First-principles data

Bi₃SSe₂ in P-3m1 | r²SCAN+rVV10 | modulus of rigidity 19 GPa | modulus of elasticity 47 GPa
YZnAsO in P4/nmm, (102) surface | r²SCAN+rVV10 | valence band maximum below the vacuum level 3.91 eV